Simulation summary

Within rev-vdW-DF2//r2SCAN+rVV10, the reaction PH2* + H* → PH* + H2(g) (elimination from an adsorbed fragment; the group's H leaves with the other site's H) at neighbouring atoms of two dimers in one row (Ge-PH2 and Ge-H) on H-terminated Ge(001)-(2×1) except at the reaction site (2.56 nm² cell) (remark: not checked against measurements; its electronic state is in doubt; the path's product lies well above the lowest) is found to have a reaction energy (to the separated products) of 1.91 eV, a reaction energy (to the adsorbed products, before desorption) of 1.87 eV and a desorption energy of the gaseous product of 0.04 eV.